Calculated properties

Compound	Symmetry	Case	Functional	Remark	Result
tetragonal hafnium germanate (HfGeO4)	No. 115	at 20 GPa	DFT-PBE	doubtful	nearest-neighbor distance averaged over all atoms 1.921 Å; average of the 4 shortest interatomic distances from the Ge site 1.889 Å
YRu2RhSi2	Cmmm	+1.12% shear strain between [100] and [001]	DFT-PBEsol	-	nearest-neighbor distance averaged over all atoms 2.516 Å; shortest bond length from Si to its first coordination sphere 2.386 Å; longest Si–X distance (X = first-shell neighbor) 2.413 Å